DFT results

According to r2SCAN, Sr2AgInP2H2 [Pccm] has a shear modulus μ of 29 GPa and a Young's modulus of 72 GPa.
According to r2SCAN, C14 Laves phase ZrTc2 has a shear modulus μ of 34 GPa and a Young's modulus of 98 GPa.
According to r2SCAN, Co2Fe4TeSe5 [Pmm2] has a shear modulus μ of 13 GPa and a Young's modulus of 32 GPa.
At the r2SCAN level, the Y-Cu-Zn compound YCu2Zn [P63/mmc] shows a shear modulus μ of 29 GPa and a Young's modulus of 79 GPa.
At the r2SCAN level, the radium tin sulfide Ra3SnS [Pnma] shows a shear modulus μ of 12 GPa and a Young's modulus of 31 GPa.
According to r2SCAN+rVV10, Th(TeO3)2 [P21/c] has a shear modulus μ of 33 GPa and a Young's modulus of 81 GPa.
According to r2SCAN+rVV10, Mg4(NO3)(OH)5F2 [P1] has a shear modulus μ of 15 GPa and a Young's modulus of 39 GPa.
According to r2SCAN+U, the barium copper oxide Ba2CuO3 [C2/m] has a shear modulus μ of 35 GPa and a Young's modulus of 91 GPa.
At the r2SCAN level, Sc3ZnB4 [Pmmm] shows a shear modulus μ of 125 GPa and a Young's modulus of 288 GPa.
According to r2SCAN, ordered Zr0.75Ti0.25Te [P-6m2] has a shear modulus μ of 58 GPa and a Young's modulus of 145 GPa.
According to r2SCAN, ordered Cd0.5Zn0.5Se [P-4m2] has a shear modulus μ of 21 GPa and a Young's modulus of 56 GPa.
According to r2SCAN, the Co-Cu-Al compound CoCuAl3 [P4/nmm] has a shear modulus μ of 87 GPa and a Young's modulus of 212 GPa.